DFT results

Formula & Symmetry & Method & Result \\
\hline
InAuSe$_{2}$ & I-42m & r2SCAN+rVV10 & electron density-of-states effective mass 0.40 m_0; effective density of states in the conduction band at room temperature 6.3e+18 cm^-3; CB1–CB2 separation 1.10 eV; hole effective mass m$_{h}$* 1.3 m_0; hole density-of-states effective mass 3.8 m_0; N$_{V}$ (300 K) 1.9e+20 cm^-3 \\
CsK2PdO2 & Pnnm & r2SCAN+rVV10 & electron density-of-states effective mass 9.5 m_0; effective density of states in the conduction band at room temperature 7.3e+20 cm^-3; ΔE to next CB (same spin) 0.00 eV; hole effective mass m$_{h}$* 11 m_0; hole density-of-states effective mass 13 m_0; N$_{V}$ (300 K) 1.1e+21 cm^-3 \\